DFT results

formula & case & functional & remark & binding energy Eb of the hafnium 4f7/2 level with respect to the vacuum level of the surface without adsorbates (calibrated to one measured line) [eV] \\
\hline
OH-terminated amorphous HfO2 (6.7 OH nm⁻²) & surface Hf atom (bonded to 6 O, and to Cl of the adsorbate; 1.3 Å below the adsorbate-free surface's top heavy atom) beside reacted Si(nPr)Cl3 (split into C3H7Cl2Si (on O) and Cl (on Hf)), coverage 0.84 × 10¹⁴ cm⁻² & PBEsol ΔSCF on r²SCAN+rVV10 geometries & its lab check passed, but had no case like this; one small patch, and a learned potential made the glass; its calibration, in a metal, may not carry over; other products may be lower; less sure for a transition metal in a compound & 21.03 \\